First-principles data

When NiPtGe₂ (Pmc2₁) is calculated with r2SCAN, the L* value is 79, the a* is -1, the b* value is 5 and the CIELAB chroma is 5.
We ran r2SCAN on Sr₂AgGa₄Ge₃ (P-4m2) and found that its L* value is 81, its a* is 3, its b* value is 3 and its CIELAB chroma is 4.